C solute at the Σ9(114)[1-10] STGB in fcc Rh, one solute atom per 1.23 nm² by RPBE (remark: the same calculation in r2SCAN missed its lab check) -> segregation energy from an interstitial site in bulk Rh (negative if bound) (most stable site) -0.45 eV